Compound  Space group  Functional  Average volume per atom [Å³/atom]
AgGaSrZn2  I4mm, No. 107  DFT (PBEsol)  20.4